| formula | space group | case | method | formation energy per atom [eV per atom] |
|---|---|---|---|---|
| Sr2Pb6La4V5S22 | P-1, no. 2 | - | r²SCAN+rVV10 | -1.51 |
| Ca8Mg5Fe2Si16O48 | C2 | - | r²SCAN+U | -3.16 |
| KAgSc2O4 | P-3m1 | - | r²SCAN+rVV10 | -2.82 |
| Mo4RuOsSi2 | P4mm, no. 99 | - | DFT (PBEsol) | -0.13 |
| NiIr | Pnma | - | r2SCAN meta-GGA | 0.05 |
| Yb2NiCdSn2 | Pmc2_1, no. 26 | - | r2SCAN meta-GGA | -0.54 |
| Ni2V4MoO15 | C2/m, no. 12 | - | r²SCAN+U+rVV10 | -2.03 |
| YBi22MoAs8Se24 | P1, no. 1 | - | r²SCAN+rVV10 | -0.32 |
| Hf3TaC4 | Cmmm, no. 65 | - | r2SCAN meta-GGA | -1.02 |
| Mg2Ni9O13 | Cm, no. 8 | - | r2SCAN meta-GGA | -1.38 |
| HfTa2C3 | Immm, no. 71 | - | DFT (PBEsol) | -0.81 |
| Li3Ti3Ta5Co8Si8 | Amm2, no. 38 | - | r2SCAN meta-GGA | -0.59 |
| PrYPt | Pnma | - | DFT (PBEsol) | -0.84 |
| Ge2S3 | Pnma | - | r²SCAN+rVV10 | -0.28 |
| BaMgO2 | P3_121, no. 152 | - | r2SCAN meta-GGA | -2.81 |
| LiCuZnSiS4 | P-421m | - | r2SCAN meta-GGA | -0.91 |
| Fe3Pd8 | C2/m, no. 12 | - | r2SCAN meta-GGA | -0.15 |
| Rb2Nb34Sb9Te4I2 | Imm2 | - | r²SCAN+rVV10 | -0.45 |
| ordered Cd0.5Zn0.5I2 | P-3m1, no. 164 | - | r²SCAN+rVV10 | -0.60 |
| AlIrCl6 | R3 | - | r²SCAN+rVV10 | -1.32 |
| Ni5RuAl3Te | P4/nmm | - | r2SCAN meta-GGA | -0.46 |
| CaLa5Si12ON21 | P1, no. 1 | - | HSE06 hybrid DFT | -1.46 |
| Zr5Tl6C4 | P-3m1, no. 164 | - | r2SCAN meta-GGA | -0.57 |
| TlBi7V8O32 | P1, no. 1 | no spin | r2SCAN meta-GGA | -2.06 |